[PET-OMat-S (machine-learned potential)] PtNi2Sn4 (space group R-3m): E_form = -0.3 eV atom⁻¹
[r2SCAN meta-GGA] intermetallic W3Cr (space group Fm-3m): E_form = 0.1 eV atom⁻¹
[DFT (PBEsol)] intermetallic Co3GaAl2 (space group P4/mmm): E_form = -0.5 eV atom⁻¹
[DFT (PBEsol)] sodium calcium phosphide NaCaP (space group F-43m): E_form = -0.8 eV atom⁻¹